Computed values

DFT-HSE06 run on RbFe2Cl8 (C2/m, No. 12) finished: computed band gap Eg = 0.00 eV
DFT-r2SCAN run on ScPt2Zn3 (P6/mmm, No. 191) finished: computed band gap Eg = 0.00 eV
DFT-HSE06 run on HgZrSe2 (R-3m, No. 166) finished: computed band gap Eg = 0.57 eV
DFT-HSE06 run on Gd2Cu2O2TeS (P4mm, No. 99) finished: computed band gap Eg = 1.92 eV
DFT-HSE06 run on CsHoMgCl6 (P312) (remark: 4f levels left out) finished: computed band gap Eg = 6.81 eV
DFT-HSE06 run on LiTl3S2 (C2/m, No. 12) finished: computed band gap Eg = 1.51 eV
DFT-HSE06 run on BaLa7Mg5Nb3O24 (P1) finished: computed band gap Eg = 4.71 eV
r²SCAN+rVV10 run on K2Sb2Te3S (P1, No. 1) finished: computed band gap Eg = 1.06 eV